Computed values

thermally activated ALD of Ir on iridium (211) with an Ir(hexafluoroacetylacetonato)(CO)2 half-cycle followed by the CH3OH half-cycle, doses: 10 Pa for 2 s then 100 Pa for 10 s, with 5 s purges, hfac: hexafluoroacetylacetonate by a mean-field microkinetic model on rev-vdW-DF2 (worse than guessing on published processes) (remark: this model missed its lab check; every site acts as a step edge in the model; the precursor already loosens a ligand as it lands; the model has no sink for the precursor's carbon, so any that stays limits growth; no growth of Ir, with solid C favoured; that may be false, as this functional puts deposition too far uphill) -> net Ir growth per cycle at 100 °C 0.00 atoms/nm², net Ir growth per cycle at 200 °C 0.00 atoms/nm², net Ir growth per cycle at 300 °C 0.00 atoms/nm², net Ir growth per cycle at 400 °C 0.0059 atoms/nm²